Simulation summary

[r2SCAN with semicore states] amorphous In-Ga-Zn oxide (In:Ga:Zn = 1:2:1), O atom (bonded to 1 In, 1 Ga and 1 Zn at 1.86 to 2.14 Å), defect-free, quenched sample 5 (remark: such values missed their lab check; a learned potential made the glass): quadrupole coupling C_Q of ¹⁷O = 2.69 MHz
[LAK on r2SCAN geometries] In-Ga-O in the amorphous phase (In:Ga at. ratio 1:1), O atom (bonded to 2 In and 1 Ga; to 2 In and 2 Ga without the defect; 3.74 Å from the defect) at interstitial H (charge -1; as H on metal; nearest metals In at 1.8 Å, In at 2.0 Å, Ga at 3.1 Å, Ga at 3.5 Å and Ga at 3.7 Å) (remark: such values missed their lab check; a learned potential made the glass; usually not the lowest form at this charge): quadrupole coupling C_Q of ¹⁷O = 4.42 MHz
[LAK on r2SCAN geometries] amorphous In-Ga-Zn oxide (In:Ga:Zn = 3:1:2), O atom (bonded to 3 In and 1 Ga; 3.23 Å from the defect) at an O vacancy holding one H (charge -1; as H on metal; the missing O was bonded to 1 In and 2 Zn; nearest metals Zn at 1.8 Å, In at 1.9 Å, Zn at 1.9 Å, In at 3.1 Å and Ga at 3.5 Å) (remark: such values missed their lab check; a learned potential made the glass; it may ionize in a larger cell; metals trap two of the electrons, and in HSE06 such forms are almost never as stable as charge +1): quadrupole coupling C_Q of ¹⁷O = -1.92 MHz
[HSE06 on r2SCAN geometries] amorphous InGaZnO4 (a-InGaZnO4), O atom (neighbours Ga at 1.84 Å (which has 4 O), Zn at 2.02 Å (4 O), In at 2.11 Å (5 O); 3.22 Å from the defect) at an O vacancy (charge +2; the missing O was bonded to 4 Zn; nearest metals Zn at 2.3 Å, Zn at 2.4 Å, Zn at 2.4 Å, Zn at 3.3 Å and Zn at 3.4 Å) (remark: such values missed their lab check; a learned potential made the glass): quadrupole coupling C_Q of ¹⁷O = 4.17 MHz, field-gradient asymmetry η = 0.49
[HSE06 on r2SCAN geometries] amorphous InGaZnO_x (In/Ga/Zn molar ratio 2/1/2), O atom (bonded to 2 In and 2 Zn; 3.82 Å from the defect) at an O vacancy (charge +2; the missing O was bonded to 2 In, 1 Ga and 1 Zn; nearest metals Ga at 1.6 Å, Zn at 1.9 Å, In at 2.5 Å, In at 2.7 Å and In at 3.3 Å) (remark: such values missed their lab check; a learned potential made the glass; includes a lasting rearrangement of the glass): quadrupole coupling C_Q of ¹⁷O = -3.65 MHz
[LAK on r2SCAN geometries] Ga-Zn-O in the amorphous phase (Ga:Zn at. ratio 1:1), O atom (bonded to 2 Ga and 1 Zn; 3.30 Å from the defect) at an O vacancy with one H 2.4 Å away (charge -1; as H on metal; the missing O was bonded to 1 Ga and 2 Zn; the metals nearest to the vacant site are Ga at 1.4 Å, Zn at 1.6 Å, Zn at 1.7 Å, Ga at 3.3 Å and Ga at 3.4 Å) (remark: such values missed their lab check; a learned potential made the glass; metals trap two of the electrons; the sign means little, as η is near 1): quadrupole coupling C_Q of ¹⁷O = 3.68 MHz
[LAK on r2SCAN geometries] amorphous InGaZnO_x (In/Ga/Zn molar ratio 1/3/6), O atom (bonded to 2 Ga and 1 Zn; 2.06 Å from the defect) at an O vacancy (charge +2; the missing O was bonded to 1 In, 1 Ga and 2 Zn; nearest metals Ga at 2.2 Å, Zn at 2.2 Å, Zn at 2.3 Å, In at 2.5 Å and Zn at 2.9 Å) (remark: such values missed their lab check; a learned potential made the glass): quadrupole coupling C_Q of ¹⁷O = 4.55 MHz
[r2SCAN] In-Ga-O in the amorphous phase (In:Ga at. ratio 2:1), O atom (neighbours Ga at 1.97 Å (which has 4 O), Ga at 2.10 Å (5 O), In at 2.12 Å (6 O), In at 2.23 Å (7 O); 1.89 Å from the defect) at an O vacancy (charge +2; the missing O was bonded to 2 In and 1 Ga; nearest metals Ga at 2.0 Å, In at 2.3 Å, In at 2.5 Å, Ga at 2.7 Å and In at 3.0 Å) (remark: such values missed their lab check; a learned potential made the glass): quadrupole coupling C_Q of ¹⁷O = 1.67 MHz, field-gradient asymmetry η = 0.77
[r2SCAN] amorphous InGaZnO_x (In/Ga/Zn molar ratio 1/4/1), O atom (bonded to 2 In and 1 Ga; to 2 In and 2 Ga without the defect; 2.94 Å from the defect) at an O vacancy holding one H (charge +1; as H on metal; the missing O was bonded to 1 In, 2 Ga and 1 Zn; nearest metals Ga at 1.8 Å, In at 2.3 Å, Ga at 2.8 Å, Zn at 2.9 Å and Zn at 3.2 Å) (remark: such values missed their lab check; a learned potential made the glass): quadrupole coupling C_Q of ¹⁷O = -3.43 MHz, field-gradient asymmetry η = 0.65
[HSE06 on r2SCAN geometries] amorphous InGaZnO_x (In/Ga/Zn molar ratio 1/3/2), O atom (bonded to 1 Ga and 2 Zn; to 1 Ga and 3 Zn without the defect; 3.69 Å from the defect) at interstitial H (charge +1; as a hydroxyl; nearest metals Ga at 2.4 Å, In at 2.6 Å, Ga at 2.7 Å, Zn at 2.9 Å and Ga at 3.2 Å) (remark: such values missed their lab check; a learned potential made the glass): quadrupole coupling C_Q of ¹⁷O = 4.20 MHz
[HSE06 on r2SCAN geometries] In-Ga-O in the amorphous phase (In:Ga at. ratio 1:2), O atom (bonded to 3 In and 1 Ga; 2.78 Å from the defect) at an O vacancy holding one H (charge -1; as H on metal; the missing O was bonded to 1 In and 2 Ga; nearest metals Ga at 1.5 Å, In at 1.6 Å, Ga at 2.3 Å, Ga at 3.3 Å and In at 3.4 Å) (remark: such values missed their lab check; a learned potential made the glass; metals trap two of the electrons, and in HSE06 such forms are almost never as stable as charge +1): quadrupole coupling C_Q of ¹⁷O = 1.73 MHz
[HSE06 on r2SCAN geometries] amorphous InGaZnO_x (In/Ga/Zn molar ratio 10/1/1), O atom (bonded to 4 In; 3.58 Å from the defect) at interstitial H (charge +1; as a hydroxyl; nearest metals In at 2.8 Å, In at 2.9 Å, In at 2.9 Å, In at 3.0 Å and In at 3.0 Å) (remark: such values missed their lab check; a learned potential made the glass; includes a lasting rearrangement of the glass): quadrupole coupling C_Q of ¹⁷O = 2.35 MHz